1. intermetallic Mg6In2Ga (No. 189), (10-10) slab, 20.8 Å thin film: PBEsol (remark: doubtful: the k-mesh, or the interpolation on it, may be too coarse) near-Fermi-level density of states (DOS, window half-width ≈ 0.2 eV) 0.329 states/eV per atom
2. MgBi2F12 (P-1), sheet, 2 layers: HSE06+D3 average nearest-neighbor distance ⟨dNN⟩ 1.976 Å, out-of-plane distance between the outermost atoms 16.12 Å, average interlayer distance d 8.556 Å
3. Tl5BiTe4 (thallium bismuth telluride) (No. 12): r2SCAN hole eff. mass (directional harmonic avg.) 0.268 m0
4. intermetallic HfPd4Zn5 (No. 123): PET-MAD-S 1.6 (machine-learned potential) volume 14.6 Å3/atom
5. intermetallic Ba5Ga2Al3Sn (No. 187), Tl_Ga, 1 out of 6: MACE-MPA-0 (machine-learned potential) substitution energy E_sub 0.26 eV
6. Cd2SSe (No. 6), In_Cd (site 1 of 6), 1 out of 12: HSE06 (remark: doubtful: it includes the strain energy of another functional's geometry) substitution energy E_sub 1.09 eV
7. CoAl6Ge2 (cobalt aluminum germanide) (No. 189), (10-10) slab, 5.7 Å thin film: r2SCAN surface energy 0.79 J m⁻²
8. AgCrTe2 (R-3m): r2SCAN-L near-Fermi-level density of states (DOS, window half-width ≈ 0.2 eV) 0.071 states/eV per atom, DOS spin polarization near EF 88.33 %, largest atomic spin magnetic moment 3.104 Bohr magnetons
9. Mo3VSe4Te4 (P1), neutral Te vacancy (site 3 of 4), 24-atom cell: rVV10 (remark: doubtful: it relaxed to a cell whose proportions differ from the given one's by over 8%) near-Fermi-level density of states (DOS, window half-width ≈ 0.4 eV) 0.470 states/eV per atom, DOS spin polarization near EF -7.15 %, net μ_spin per cell 1.055 Bohr magnetons, largest atomic spin magnetic moment 0.495 Bohr magnetons
10. BaCaLaN2 (P2/m): vdW-DF2 ΔEf -1.04 eV atom⁻¹
11. intermetallic ScZr2Co (No. 62): vdW-DF3-opt2 near-Fermi-level density of states (DOS, window half-width ≈ 0.4 eV) 1.122 states/eV per atom
12. intermetallic IrRhNiAl3 (No. 156), Hg_Al (next to 3 Ir, 2 Ni and 3 Rh), 1 out of 18: HSE06 near-Fermi-level density of states (DOS, window half-width ≈ 0.4 eV) 0.379 states/eV per atom
13. Al2BP2As (No. 119): mBEEF electron effective mass 0.37 m0
14. GeTe, sheet: sX-LDA electron affinity χ 4.10 eV
15. intermetallic MgSc2Sn2 (No. 127), (100) slab, 11.1 Å thin film: v2-sregTM work function 3.44 eV
16. MgCd2Sc6In3 (C2/m): PET-MAD-S 1.6 (machine-learned potential) Voigt–Reuss–Hill shear modulus 32.68 GPa, Young's modulus E in the Hill approximation 83.44 GPa, ω_max(Γ) of the simulation cell 288.3 1/cm, polycrystalline Poisson's ratio ν (Hill average) 0.277, longitudinal acoustic velocity (polycrystalline average) 4.433 km s⁻¹, transverse acoustic velocity vT in polycrystalline form 2.464 km s⁻¹